DFT results

The reaction MoCl5 → MoCl4* + Cl* at a full inhibitor layer of benzoic acid (bound by PhCOOH → C7H5O2* + ½ H2; 5.6 per nm²) on bare TiN(100) (1.78 nm² cell, gas at 10 Pa) was studied in transition-state theory on r2SCAN+rVV10 (remark: not checked against measurements; a surface atom is drawn up, over an unknown barrier; each molecule is taken to wait as the bound ion; from a constrained structure, not a true saddle; with estimated vibrations), where its base-10 logarithm of the reactive sticking coefficient, 400 °C equals -34.9.

H2 adsorbed on a full inhibitor layer of butanoic acid (bound by nPrCOOH + OH* → C4H7O2* + H2O; 4.5 per nm²) on amorphous Al2O3 with 7.2 OH per nm² (1.11 nm² cell, gas at 10 Pa) was studied in transition-state theory on optB88-vdW//r2SCAN+rVV10 (remark: r2SCAN+rVV10 missed its lab check on layers' densities and losses; one patch of a glass that a learned potential made; the reference surface relaxed to a lower form; the slab has a lower form), where its log₁₀ of the equilibrium fractional surface coverage of the undissociated molecule at 250 °C, reactions excluded equals -8.2.

Trichloro(cyclopentadienyl)hafnium adsorbed on a full inhibitor layer of acetic acid (bound by AcOH + OH* → C2H3O2* + H2O; 6.7 per nm²) on a-HfO2 with an OH site density of 6.7 sites/nm² (supercell area 1.19 nm², p_gas = 10 Pa) was studied in transition-state theory on HSE06-D3(BJ)//r2SCAN+rVV10 (remark: not checked against measurements; one patch of a glass that a learned potential made; with estimated vibrations), where its log₁₀ of the equilibrium fractional surface coverage of the undissociated molecule at 250 °C, reactions excluded equals -4.5.

Within HSE06-D3(BJ)//r2SCAN+rVV10, tetrakis(dimethylamido)hafnium adsorbed on a full inhibitor layer of 3-hexyne (bound by hexyne + H* → C6H11*; 2.7 per nm²) on amorphous WO3 with 4.1 OH/nm² (model of the native oxide on W) (A = 1.46 nm² per cell) (remark: not checked against measurements; a structure isn't fully relaxed; one patch of a glass that a learned potential made) is found to have a non-dissociative adsorption energy (negative if bound) of -0.70 eV.

The reaction C8H20NSi* → CH2* + C7H18NSi* at a full inhibitor layer of (tert-butyl)(dimethylamino)dimethylsilane (bound by SiMe2(tBu)(NMe2) → SiC8H20N* + ½ H2; 1.9 per nm²) on bare Ru(0001) surface (A = 1.57 nm² per cell) was studied in r2SCAN+rVV10 (remark: this method missed its lab check on layers' densities and losses; other bonds change too; the products may lie far above their lowest places), where its ΔEr (products adsorbed on the surface) equals 0.22 eV.

H2O adsorbed on a full inhibitor layer of aniline (bound by aniline → C6H6N* + ½ H2; 2.7 per nm²) on bare W(110) surface (supercell area 1.48 nm², p_gas = 10 Pa) was studied in transition-state theory on r2SCAN+rVV10 (remark: this method missed its lab check on layers' densities and losses), where its log₁₀ of the equilibrium fractional surface coverage of the undissociated molecule at 250 °C, reactions excluded equals -7.4.

Within rev-vdW-DF2//r2SCAN+rVV10, the reaction MoCl5 → MoCl4* + Cl* at a full inhibitor layer of pyridine (bound by pyridine → C5H4N* + ½ H2; 4.2 per nm²), less one molecule per cell, on bare Pt(111) (1.67 nm² cell) (remark: not checked against measurements; an unconfirmed saddle; its electronic state is in doubt; the inhibitors move aside, over an unknown barrier) is found to have an ETS − E(separated reactants) of -1.56 eV, an Ea from the adsorbed state of 0.05 eV and a ΔETS = ETS(with inhibitor) − ETS(without inhibitor), best site on each surface of 0.80 eV.

Within transition-state theory on optB88-vdW//r2SCAN+rVV10, the reaction Ta(NMe2)5 → Ta(NMe2)4* + NMe2* (Ta(NMe2)5 = pentakis(dimethylamido)tantalum) on bare TaN(100) (cubic, distorted) (supercell area 1.54 nm², p_gas = 10 Pa) (remark: r2SCAN+rVV10 missed its lab check on sticking probabilities; a higher saddle may lie on the way; a structure isn't fully relaxed; its electronic state is in doubt; the ideal slab's distortion is peculiar to this cell; the saddle covers only part of the step; the saddle may be that of another motion) is found to have a log10 of the rate constant of the reverse reaction in s⁻¹ at 250 °C of -10.6 and a base-10 logarithm of the reactive sticking coefficient, 250 °C of 0.0.

Within r2SCAN+rVV10, the reaction NiCp2 → C10H9Ni* + H* (by C-H scission; NiCp2 = bis(cyclopentadienyl)nickel) at a full inhibitor layer of aniline (bound by aniline → C6H6N* + ½ H2; 5.4 per nm²), less one molecule per cell, on bare Cu(111) surface (A = 1.48 nm² per cell) is found to have a QTAIM charge of the reacting Cu atom at the transition state of 0.14 e, a QTAIM charge of the reacting C atom at the transition state of -0.29 e and a QTAIM charge of the reacting H atom at the transition state of -0.05 e.

Within transition-state theory on optB88-vdW//r2SCAN+rVV10, (cyclopentadienyl)tris(dimethylamido)hafnium adsorbed on (0001)-oriented hexagonal La2O3 with a hydroxyl-terminated surface carrying 10.0 OH sites per nm² (supercell area 1.20 nm², p_gas = 10 Pa) (remark: not checked against measurements; includes a rearrangement of the surface; the slab has a lower form; the surface has many forms, and lower ones may exist) is found to have a log₁₀ of the equilibrium fractional surface coverage of the undissociated molecule at 250 °C, reactions excluded of -6.5.

The reaction Hf(OtBu)4 → Hf(OtBu)3* + OtBu* (opening one of the surface's Si-N bonds; Hf(OtBu)4 = tetrakis(tert-butoxo)hafnium) on amorphous Si3N4 surface with 4.3 F atoms and 4.3 NH groups per nm² (supercell area 1.16 nm², p_gas = 10 Pa) was studied in transition-state theory on HSE06-D3(BJ)//r2SCAN+rVV10 (remark: r2SCAN+rVV10 missed its lab check on sticking probabilities; a higher saddle may lie on the way; crowded by its periodic images; its edge-sharing tetrahedra may be unusually reactive; one patch of a glass that a learned potential made; the slab has a lower form; with estimated vibrations), where its log10[k(250 °C)/s⁻¹] for the adsorbed precursor state reacting equals 5.1.

Within rev-vdW-DF2//r2SCAN+rVV10, Co(CO)3(NO) adsorbed on a full inhibitor layer of (dimethylamino)trimethylsilane (bound by SiMe3(NMe2) + H* → SiC3H9* + C2H7N; 0.7 per nm²) on SiOCH, modeled as methylated amorphous SiO2 with 2.8 Si-CH3 and 1.4 OH per nm² (A = 1.45 nm² per cell) (remark: not checked against measurements; one patch of a glass that a learned potential made; the slab may have a lower form) is found to have a non-dissociative adsorption energy (negative if bound) of -0.41 eV.